InGaBi2, (001) film, about 15 Å thick, with Sb for the outermost Bi by DFT-LDA (remark: doubtful) → density of electronic states g(E) within roughly 0.2 eV on either side of the Fermi level 0.377 states/eV per atom